Computed values

Q: What does TASK give for near-interface O vacancy in SiO$_2$/GaN(1$\bar{1}$00) (3.9 Å into the amorphous SiO2 from interface 1, at a site bonded to 2 Si) (remark: one site in one model; the same calculation in HSE06 missed its lab check)?
A: The transition level above valence band of GaN (+2/0) is 0.55 eV.

Q: What does rev-vdW-DF2 give for the fragmentation of adsorbed Si$_2$Cl$_6$ into adsorbed SiCl$_2$SiCl$_3$ and one chlorine adatom on the Si-terminated (112) face of tetragonal MoSi$_2$ with silicon predeposited at an areal density of 16.9 atoms/nm² (1.24 nm² cell) (remark: this method missed its lab check on clean surfaces' barriers; the surface itself rearranges; the layer rearranges into a lower form than its reference; the layer has a lower arrangement that the search missed; counts from the reactant's rearranged layer; DFT didn't follow the whole path)?
A: The activation barrier from the adsorbed reactant is 0.22 eV.

Q: What does rev-vdW-DF2 give for the band of the symmetric N-C stretch of CH3 bonded to N (3 modes per cell) at the reacting site after the step Zn-O-H* + Hf(NMe2)4 → Zn-O-Hf(NMe2)3* + HNMe2 (earlier: ZnMe2 binds at O-H and loses Me as CH4, then H2O replaces the grafted group's Me with OH, releasing CH4) on α-cristobalite SiO$_2$(101) surface with 4.9 single silanol groups per nm² (1.6 nm² cell) (remark: not checked against measurements; the product may have lower forms)?
A: The infrared intensity (per cell, field normal to the surface) is 16 km/mol.

Task: estimate the r2SCAN+rVV10 result for Mg/Hf co-substituted AlN in the layered hexagonal phase, kept flat, with cation-site fractions of 8.33% and 8.33%, respectively (clamped to the wurtzite phase's (0001) plane at -3% biaxial strain, one quasi-random Al40Mg4Hf4N48 cell).
Answer: effective coordination number of N 3.2 and mean bond length of N 1.790 Å

Task: estimate the HSE06 ΔSCF on r2SCAN geometries result for an O atom (neighbours Ga at 2.03 Å (which has 5 O), Zn at 2.03 Å (4 O), Zn at 2.07 Å (4 O), Zn at 2.12 Å (4 O)) in a-Ga-Zn-O (cation ratio Ga:Zn = 1:5) (defect-free, quenched sample 6) (remark: not checked against measurements; a learned potential made the glass).
Answer: core-level O 1s binding-energy shift (relative to its element's mean in the defect-free film) -0.04 eV

Q: What does r2SCAN+rVV10 give for the reaction Nb-O + NH3 → Nb-NH2 + H-O of one molecule with one Nb-O bond in non-crystalline Nb$_2$O$_5$ (at one 2.01 Å bond picked as typical, with the attacked Nb bonded to 5 O, and the leaving O to 3 Nb at angles of 105° and 124° to the bond) (remark: not checked against measurements; a learned potential made the glass; other bonds change too; the search is unsure in glasses with a metal)?
A: The energy of the molecule beside the bond before it reacts (relative to the free gas and the empty glass) is -0.10 eV.

Task: estimate the rev-vdW-DF2 result for adsorbed HCOOH → adsorbed HCOO + adsorbed H on Ru(0001) bearing 1.3 adsorbed chd per nm² (1.59 nm² cell, chd: 1,3-cyclohexadiene) (remark: this method missed its lab check on clean surfaces' barriers; the search may have missed a lower arrangement of the layer; any barrier to entering the layer is left out).
Answer: energy of the transition state relative to the gas-phase reactant -0.61 eV

Q: What does DFT (r2SCAN) give for a vacancy of Si next to interstitial H in 3C-SiC (F-43m) (in its lowest form at each charge) (remark: the spin is unsure; not checked against measurements)?
A: The transition level above valence band (0/-1) is 1.12 eV, the pressure coefficient of the transition level's height above the valence band (0/-1) is -5 meV/GPa and the pressure coefficient of the transition level's depth below the conduction band (0/-1) is 2 meV/GPa.

Task: estimate the DFT (r2SCAN) result for Hf$_\text{Si}$ in tungsten disilicide (I4/mmm, no. 139).
Answer: Bader charge of Hf 1.43 e, magnetic moment of Hf 0 μB, relaxation volume 11.4 Å³, shortest Hf-Si distance 2.66 Å and shortest Hf-W distance 2.67 Å

Task: estimate the r2SCAN + T-matrix and Boltzmann transport result for Ni on Ga's site in β-Ga2O3 (C2/m) (octahedral Ga site, charge +1, no free-carrier scattering, 1e20 defects/cm³, 300 K, relaxation-time approximation) (remark: this method missed its lab check on dopants that give free carriers; the defect's scattering is probably a little low; the change in the bonds probably reaches beyond the atoms calculated).
Answer: phonon frequency (below which 50% of the heat is carried) 2.2 THz and phonon mean free path (below which 50% of the heat is carried) 85 nm

Task: estimate the RPBE//r2SCAN+rVV10 result for the reaction GeH3(g) + H* → GeH4(g) (abstraction by a radical) at a surface Ge atom next to Ge on H-covered Si(001)-2×1 (2.36 nm² cell) (remark: not checked against measurements).
Answer: reaction energy (from the separated reactants to the separated products) -0.59 eV, reaction energy (from the separated reactants to the adsorbed products, before desorption) -0.42 eV and desorption energy of the gaseous product -0.17 eV

Q: What does DFT (r2SCAN) give for a Ga atom (bonded to 6 O; 2.53 Å from the defect) at interstitial H (charge +1; as a hydroxyl; nearest metals Ga at 2.3 Å, In at 2.4 Å, Ga at 2.5 Å, In at 2.7 Å and Ga at 2.8 Å) in a-In-Ga-O (cation ratio In:Ga = 1:5) (remark: not checked against measurements; a learned potential made the glass; without the cell's charged background, about 0.2 eV higher per unit of positive charge; with the core hole its sign may differ)?
A: The initial-state Ga 1s binding-energy shift (relative to its element's mean in the defect-free film) is -0.24 eV and the initial-state Ga 1s binding-energy shift (relative to the same atom without the defect) is 0.44 eV.

Q: What does DD-PBE0 on HSE06 geometries give for a nearest-neighbor Sr$_\text{Hf}$–Ta$_\text{Hf}$ pair in monoclinic hafnium oxide (charge -2, spin 1/2, about C1 symmetry, nucleus: Hf with 7 O at 2.07 to 2.26 Å, 3.41 Å from the atom with the most spin) (remark: hardly checked against measurements for such a metal; the isotropic part lacks core polarization)?
A: The isotropic ¹⁷⁷Hf hyperfine coupling a is 8.34 MHz and the axial ¹⁷⁷Hf hyperfine coupling b (A∥ = a + 2b) is 0.30 MHz.

Task: estimate the PBEsol on r2SCAN+rVV10 geometries result for a Pca2_1 ZrO$_2$(001) ferroelectric capacitor with Si-terminated NiSi$_2$(001) electrodes under short-circuit boundary conditions (8 cation planes thick, fluorite-type NiSi2 strained to fit the film, abrupt single-domain model, polarization counted from cubic fluorite) (remark: not checked against measurements; the electrode is strained by up to 5.8%; an electrode reconstructed).
Answer: out-of-plane electric field in the film (negative if it opposes the polarization) 0.1 MV/cm

Task: estimate the DFT (r2SCAN) result for Mn at the Ir(111)/Ti(0001) coincidence interface (substituting on the most open Ir site, one solute atom per 1.02 nm², matched at 16:13 surface cells, rotated by 13.9°, Ti strained by 2.7% and 2.7%) (remark: not checked against measurements; an idealized interface, with no sites tried inside the Ti; the interface's composition is only metastable; a lower structure may exist).
Answer: segregation energy from a substitutional site in bulk Ir (negative if bound) 0.79 eV

Q: What does transition-state theory on RPBE//r2SCAN+rVV10 give for the etch step *OH + *OH → *O + H2O(g) (H2O forming from OH and a neighbouring OH; once the site has reacted with 2 HF) on clean monoclinic ZrO$_2$(001) surface (1.07 nm² cell) (remark: not checked against measurements; the initial surface may have a lower form; the products lie above the transition state; the surface is metastable, as it has a lower form)?
A: The log10 of the rate constant of crossing the barrier in s⁻¹ (25 °C) is -1.2, the log10 of the rate constant of crossing the barrier in s⁻¹ (250 °C) is 5.0 and the log10 of the rate constant of crossing the barrier in s⁻¹ (600 °C) is 8.2.